Computed values

Ge (Fd-3m, cubic), under (110)[1-10] shear, all other stress components relaxed | r²SCAN | length of the most stretched Ge–Ge bond at 38.5% shear strain 2.517 Å